First-principles data

Y2InN3 in C2/m by HSE06@PBE → calculated E_gap 2.81 eV
monoclinic ordered WReS2Te0.5Se1.5 in Pm, under an applied pressure of 1.5 GPa by r2SCAN+rVV10 → calculated E_gap 0.00 eV
monoclinic AlNbO4 in P2_1/c, under an applied pressure of 9 GPa by GW (G₀W₀@PBE) → calculated E_gap 2.76 eV
rhombohedral Ag6LuY in R-3m by r²SCAN → calculated E_gap 0.00 eV